Calculated properties

* ordered TiGe0.4Si0.6 (No. 10): GGA-PBEsol average Ti-site bond length (first coordination sphere) 2.833 Å
* Ti8Co4SnSb3 (Cm): GGA-PBEsol average Ti-site bond length (first coordination sphere) 2.456 Å
* ordered Ti2Te2.5S0.5 (No. 12), using the Zr4Te5S cell parameters: r²SCAN (remark: doubtful: the result may have an error that comes from the set-up or the analysis) average Ti-site bond length (first coordination sphere) 2.739 Å